Computed values

Mg on Ga's site with added H near the interface of amorphous HfO2 on amorphous InGa3Zn2O8, 2.9 Å into the amorphous InGa3Zn2O8 from interface 1
functional: DFT-r2SCAN
remark: one site in one model; its depth differs with its charge; not checked against measurements
binding energy (positive if bound) relative to interstitial H 4.9 Å into the amorphous InGa3Zn2O8 (Fermi level at the VBM of amorphous InGa3Zn2O8): 0.05 eV